Q: What does rev-vdW-DF2 give for SiH3SiH2 adsorbed on Ru/Si-terminated CsCl-type RuSi(110) precovered with 6.2 CO per nm² (simulation cell of 0.97 nm² in the surface plane)?
A: The net QTAIM charge on the adsorbate is 0.14 e, the adsorption-induced work function shift Δφ is -0.31 eV and the highest harmonic wavenumber of the adsorbate is 2194 cm⁻¹.

Q: What does DLPNO-CCSD(T)/CBS//B3LYP-D4 plus ωB97M-V/SMD solvation give for the aqueous cleavage of the Si-N bond of Si(NH2)3-NH2 (a cluster model of silicon nitride) by HF2⁻ (no further explicit waters, etchant at 1 mol/L, associative path) (remark: this method missed its lab check; the change with temperature is unreliable; with so few waters the barrier may be far off; ωB97M-V's Si-N barriers are far below those from measured etch rates)?
A: The log10 of the Eyring rate constant per bond (s⁻¹) at 80 °C and 1 M etchant is 1.1.

Q: What does ωB97M-V/C-PCM//B3LYP-D4 give for aqueous-phase scission of the hafnium–oxygen bond in Hf(OH)3-OHf(OH)3 (a molecular model for HfO2) by the HF2⁻ ion (4 additional explicit waters, etchant concentration 1 mol/L, via initial coordination of the entering group to the metal) (remark: this method missed its lab check; includes the metal's uptake of water; the metal may hold too few waters; forms with a further bridge, which can be much lower, were left out)?
A: The Gibbs energy ΔG of the post-reactive complex relative to the reactants at infinite separation (25 °C) is -237.2 kJ mol⁻¹.

Task: estimate the rev-vdW-DF2 result for the band of the bend of OH bonded to two Zr (mixed with the antisymmetric Zr-O stretch of OH bonded to two Zr; the 4th highest in wavenumber of 4 such; one mode per cell) at the reacting site after the step O-H* + HfCl4 → O-HfCl3* + HCl on hydroxylated m-ZrO2(001) with 7.5 bridging OH/nm² (lateral cell size 1.1 nm²) (remark: such values missed their lab check in r2SCAN+rVV10; the product may have lower forms; less sure, as it couples to atoms that were held).
Answer: vibrational frequency in the harmonic approximation 409 cm⁻¹

Q: What does r²SCAN+rVV10 give for one He atom in glassy Y2O3 (static structure, most stable location in one simulation box, center-to-nearest-atom distance in undisturbed glass: 2.35 Å, shortest contact: He···Y 2.45 Å) (remark: a learned potential made the glass)?
A: The harmonic vibrational frequency of the guest's highest mode with the glass atoms frozen is 370 cm⁻¹, the 2nd largest harmonic wavenumber of the guest species with the host immobilized is 270 cm⁻¹ and the 3rd highest guest harmonic frequency in the frozen-host approximation is 220 cm⁻¹.

Task: estimate the LAK on r²SCAN geometries result for a Zn atom (bonded to 4 O at 1.94 to 2.02 Å) in amorphous indium-zinc oxide (1:2 In:Zn) (defect-free, melt-quenched sample 6) (remark: such values missed their lab check; a learned potential made the glass; the sign means little, as η is near 1).
Answer: C_Q (e²qQ/h) of ⁶⁷Zn 21.7 MHz

Q: What does HSE06-D3(BJ)//r²SCAN+rVV10 give for the ligand transfer Cl* + Zn(C2H5)2 → C2H5* + ZnCl(C2H5), which hands C2H5 to a top Ga atom (originally bonded to 3 N and 2 Cl) on Cl-covered GaN(0001) having three Cl atoms for each four uppermost Ga (lateral cell area of 1.05 nm²) (remark: not checked against measurements; the polar slab has an unscreened field)?
A: The adsorption energy E_ads prior to reaction, with negative values for exothermic adsorption is -0.76 eV and the energy of the adsorbed products relative to the separated reactants, before desorption is -0.90 eV.

Task: estimate the optB88-vdW//rev-vdW-DF2 result for cyclo[CH2CHCHCHCHCH] ligand loss from Ru(cyclo[CH2CHCHCHCHCH])(C6H6)* to give Ru(C6H6)* and cyclo[CH2CHCHCHCHCH]* on Al/Ru-terminated RuAl(110) (remark: this method puts whole depositions too far uphill; an adsorbate's ring lies on the surface, and has nearly left its metal).
Answer: reaction energy with each species adsorbed separately -1.10 eV

Q: What does r²SCAN+rVV10 give for the etch step (*Ge)2(*GeF)GeF + H2O(g) + H2O(g) → (*Ge)2(*GeF)Ge(OH) + HF(g) + H2O(g) (H2O replacing F, with a second H2O as the proton's relay) on Ge(100)-(2×1), with one F on each dimer atom (1.28 nm² cell)?
A: The Δμ⊥ per cell (outward positive, post-step minus pre-step surface, any gas product gone) is 0.27 e Å.

Q: What does HISS give for Al on Ga's site next to interstitial O in InGaZnO4 (space group P2/m) (with its cations ordered, net spin 0 μB at charge +2 and 1 μB at charge +1)?
A: The ΔQ (+2/+1) is 8.99 amu^½ Å and the largest atomic displacement between the +2 and +1 charge states is 0.92 angstrom.

Task: estimate the ωB97X-D3(BJ) result for the gas-phase reaction WCl5 + Si(NH2)(OSiH3)3 → W(NH2)Cl4 + SiCl(OSiH3)3 (second reactant: a molecular model of an amino group on oxide; surface modeled: silicon oxynitride).
Answer: entropy change of the reaction at 298 K and 1 bar -2.3 J/(mol K)

Q: What does PW6B95-D3(BJ)//ωB97X-D3(BJ) give for gas-phase ligand exchange between WCl5 and Ga(CH3)3 to form W(CH3)Cl4 and Ga(CH3)2Cl (remark: not checked against measurements; strong spin-orbit coupling is left out)?
A: The enthalpy of reaction at 298 K is -57.2 kJ mol⁻¹.